ReRuB4 (P-6m2), neutral B vacancy (site 1 of 2), 24-atom cell / LDA / density of states within about 0.4 eV of the Fermi level: 0.289 states/eV per atom
HfSSe (Cm), two-dimensional crystal, 2 layers / PBE0@PBE / ionization potential: 6.52 eV